First-principles data

nickel germanide NiGe4 (space group P3121, trigonal) by SevenNet-0 (machine-learned potential) -> G_VRH 16.68 GPa, modulus of elasticity (Hill average) 46.63 GPa, elastic modulus C11 94.22 GPa, elastic modulus C12 63.00 GPa, elastic modulus C13 67.59 GPa, elastic modulus C33 105.8 GPa
In2Al4As3Bi3 (space group P3m1), on the lattice of In2Al4As3Sb3 by PBEsol -> G_VRH 24.81 GPa, modulus of elasticity (Hill average) 65.68 GPa, elastic modulus C11 101.1 GPa, elastic modulus C12 43.72 GPa, elastic modulus C13 39.50 GPa, elastic modulus C33 110.7 GPa
CrCo3 intermetallic (space group Pmmm, orthorhombic) by MEAM (force field) -> G_VRH 65.99 GPa, modulus of elasticity (Hill average) 178.3 GPa, Voigt-Reuss-Hill Poisson ratio ν_VRH 0.351, polycrystalline longitudinal sound velocity 5.809 km/s, transverse elastic wave velocity in the polycrystal 2.781 km/s, Debye temperature ΘD from the average sound velocity 417.0 K
Y3Au2Cu3 (space group P-62m) by PET-OMat-S (machine-learned potential) -> G_VRH 29.03 GPa, modulus of elasticity (Hill average) 77.56 GPa, elastic modulus C11 112.2 GPa, elastic modulus C12 57.74 GPa, elastic modulus C13 63.68 GPa, elastic modulus C33 116.0 GPa
Zn2GeSiAs4 (space group P1, triclinic) by PET-OMat-S (machine-learned potential) -> G_VRH 34.45 GPa, modulus of elasticity (Hill average) 86.62 GPa, Voigt-Reuss-Hill Poisson ratio ν_VRH 0.257, polycrystalline longitudinal sound velocity 4.696 km/s, transverse elastic wave velocity in the polycrystal 2.684 km/s, Debye temperature ΘD from the average sound velocity 312.0 K
HfGe2SiO8 (space group Cmmm, orthorhombic) by MACE-MPA-0 (machine-learned potential) -> G_VRH 134.7 GPa, modulus of elasticity (Hill average) 336.4 GPa, Voigt-Reuss-Hill Poisson ratio ν_VRH 0.248, polycrystalline longitudinal sound velocity 7.753 km/s, transverse elastic wave velocity in the polycrystal 4.487 km/s, Debye temperature ΘD from the average sound velocity 690.1 K
Pb7S3Se3Te (space group R3m, rhombohedral) by SevenNet-0 (machine-learned potential) -> G_VRH 20.48 GPa, modulus of elasticity (Hill average) 53.22 GPa, elastic modulus C11 69.25 GPa, elastic modulus C12 26.33 GPa, elastic modulus C13 36.29 GPa, elastic modulus C33 60.92 GPa
magnesium germanide MgGe6 (space group Cmcm, orthorhombic) by PET-OMat-S (machine-learned potential) -> G_VRH 17.98 GPa, modulus of elasticity (Hill average) 47.85 GPa, Voigt-Reuss-Hill Poisson ratio ν_VRH 0.331, polycrystalline longitudinal sound velocity 3.874 km/s, transverse elastic wave velocity in the polycrystal 1.946 km/s, Debye temperature ΘD from the average sound velocity 228.5 K
Hg2Zn2STe3 (space group R3m, rhombohedral) by PET-OMAD-S (machine-learned potential) -> G_VRH 14.84 GPa, modulus of elasticity (Hill average) 40.19 GPa, elastic modulus C11 64.60 GPa, elastic modulus C12 33.89 GPa, elastic modulus C13 33.46 GPa, elastic modulus C33 86.51 GPa
CaPtAl2 intermetallic (space group Cmcm, orthorhombic) by PET-OMat-S (machine-learned potential) -> G_VRH 35.96 GPa, modulus of elasticity (Hill average) 90.86 GPa, Voigt-Reuss-Hill Poisson ratio ν_VRH 0.263, polycrystalline longitudinal sound velocity 4.337 km/s, transverse elastic wave velocity in the polycrystal 2.458 km/s, Debye temperature ΘD from the average sound velocity 299.0 K
K2Cu2STe (space group Amm2, orthorhombic) by PET-OMAD-S (machine-learned potential) -> G_VRH 6.43 GPa, modulus of elasticity (Hill average) 17.11 GPa, Voigt-Reuss-Hill Poisson ratio ν_VRH 0.331, polycrystalline longitudinal sound velocity 2.773 km/s, transverse elastic wave velocity in the polycrystal 1.394 km/s, Debye temperature ΘD from the average sound velocity 148.9 K
Hg3S2Se (space group P63mc, hexagonal) by PET-OMat-S (machine-learned potential) -> G_VRH 15.29 GPa, modulus of elasticity (Hill average) 41.22 GPa, elastic modulus C11 65.36 GPa, elastic modulus C12 36.58 GPa, elastic modulus C13 31.57 GPa, elastic modulus C33 76.85 GPa